Computed values

ordered Hf$_{0.5}$Ti$_{0.5}$Se$_2$ (space group Pc, monoclinic) / GGA-PBEsol / length of lattice vector a: 6.176 Å / lattice constant b: 6.454 Å / lattice parameter c: 6.473 Å / crystallographic density D$_x$: 7.051 g/cc / avg. NN distance r$_{NN}$: 2.564 Å / lattice parameter β (conventional cell): 98.21 degrees